the gas-phase reaction BMe2Br → BMe2 + Br
functional: PBE0-D3(BJ)
r(B-Br), leaving ligand, reactant geometry: 1.935 Å
total bond order to the leaving ligand (Wiberg-Mayer analysis): 1.20
compliance-based force constant of the bond that breaks: 245 N/m
net Bader charge on the leaving group in the reactant: -0.64 e
non-ZPE-corrected dissociation energy to fragments in their unrelaxed geometries: 460 kJ/mol